Calculated properties

Crystal & Symmetry & Method & Root-mean-square displacement of barium along the c axis at 298 K [angstrom] & Ba RMS displacement ⊥ c at 298 K [angstrom] & Root-mean-square displacement of magnesium along the c axis at 298 K [angstrom] & Mg RMS displacement ⊥ c at 298 K [angstrom] & Root-mean-square displacement of germanium along the c axis at 298 K [angstrom] & Ge RMS displacement ⊥ c at 298 K [angstrom] \\
\hline
BaMg4Ge3 & P4/mmm & DFT (r2SCAN) & 0.103 & 0.093 & 0.098 & 0.101 & 0.085 & 0.090 \\